When a nickel dopant on an iron site (next to 4 Al and 8 Fe) in Fe6GaAl (P4/mmm, #123) (with 16.7% nickel) is calculated with PBEsol+DMFT, the highest long-lived on-site d-electron moment in the paramagnetic (PM) phase is 1.883 Bohr magnetons and the largest instantaneous d-shell moment m_inst is 2.370 Bohr magnetons.
When Pd3Te2 (0 1 0) (Ibam, #72) (5.5 Å thick) is calculated with PBEsol+DMFT, the highest long-lived on-site d-electron moment in the paramagnetic (PM) phase is 0.037 Bohr magnetons, the largest instantaneous d-shell moment m_inst is 0.741 Bohr magnetons and the QP mass enhancement is 1.052.
When VAl2Cl8 (C2/c, #15) is calculated with PBEsol+DMFT, the highest long-lived on-site d-electron moment in the paramagnetic (PM) phase is 2.961 Bohr magnetons and the largest instantaneous d-shell moment m_inst is 3.037 Bohr magnetons.
When MnPd4 (I4/m, #87) is calculated with PBEsol+DMFT (remark: not the ground state), the highest long-lived on-site d-electron moment in the paramagnetic (PM) phase is 4.100 Bohr magnetons and the largest instantaneous d-shell moment m_inst is 4.176 Bohr magnetons.
When a sheet of Ti2SnPtSe8 (C2/m) (1 layer) is calculated with PBEsol+DMFT, the highest long-lived on-site d-electron moment in the paramagnetic (PM) phase is 0.061 Bohr magnetons and the largest instantaneous d-shell moment m_inst is 1.446 Bohr magnetons.
When Mn4GaGe3 (R3, #146) is calculated with PBEsol+DMFT, the highest long-lived on-site d-electron moment in the paramagnetic (PM) phase is 1.413 Bohr magnetons and the largest instantaneous d-shell moment m_inst is 2.361 Bohr magnetons.
When CsCl-type CoSi is calculated with PBEsol+DMFT, the highest long-lived on-site d-electron moment in the paramagnetic (PM) phase is 0.269 Bohr magnetons and the largest instantaneous d-shell moment m_inst is 1.315 Bohr magnetons.
When YNi4Ga6 (P-6m2, #187) is calculated with PBEsol+DMFT, the highest long-lived on-site d-electron moment in the paramagnetic (PM) phase is 0.057 Bohr magnetons and the largest instantaneous d-shell moment m_inst is 0.982 Bohr magnetons.
When TiAl3N4 (1 0 0) (I4/mmm, #139) (4.1 Å thick) is calculated with PBEsol+DMFT, the highest long-lived on-site d-electron moment in the paramagnetic (PM) phase is 0.933 Bohr magnetons and the largest instantaneous d-shell moment m_inst is 1.417 Bohr magnetons.
When Ti2CAs (P63/mmc, #194) is calculated with PBEsol+DMFT, the highest long-lived on-site d-electron moment in the paramagnetic (PM) phase is 0.092 Bohr magnetons and the largest instantaneous d-shell moment m_inst is 1.559 Bohr magnetons.
We ran PBEsol+DMFT on Hf2Mo2C3 (C2/m, #12) and found that its highest long-lived on-site d-electron moment in the paramagnetic (PM) phase is 0.123 Bohr magnetons, its largest instantaneous d-shell moment m_inst is 1.735 Bohr magnetons and its QP mass enhancement is 1.073.
When a (0001) film of Co (about 10 Å thick, with Ir for the outermost Co) is calculated with PBEsol+DMFT, the highest long-lived on-site d-electron moment in the paramagnetic (PM) phase is 0.671 Bohr magnetons, the largest instantaneous d-shell moment m_inst is 1.613 Bohr magnetons and the QP mass enhancement is 1.821.
We ran PBEsol+DMFT on a bismuth dopant on an indium site in antiperovskite Co3InN (on 1 of 7 sublattice sites) and found that its highest long-lived on-site d-electron moment in the paramagnetic (PM) phase is 0.585 Bohr magnetons and its largest instantaneous d-shell moment m_inst is 1.505 Bohr magnetons.
When a gold dopant on a nickel site in Pt7Ni2 (P-31m, #162) (on 1 of 6 sublattice sites) is calculated with PBEsol+DMFT, the highest long-lived on-site d-electron moment in the paramagnetic (PM) phase is 0.606 Bohr magnetons and the largest instantaneous d-shell moment m_inst is 1.075 Bohr magnetons.
When the (101) surface of Fe5Co3Pd2 (P4/mmm) (5.4 Å film) is calculated with PBEsol+DMFT, the highest long-lived on-site d-electron moment in the paramagnetic (PM) phase is 2.814 Bohr magnetons and the largest instantaneous d-shell moment m_inst is 2.940 Bohr magnetons.
When an iron dopant on a tantalum site (site 2 of 2) in SrTa4O11 (P6322, #182) (on 1 of 8 sublattice sites) is calculated with PBEsol+DMFT, the highest long-lived on-site d-electron moment in the paramagnetic (PM) phase is 2.997 Bohr magnetons and the largest instantaneous d-shell moment m_inst is 3.247 Bohr magnetons.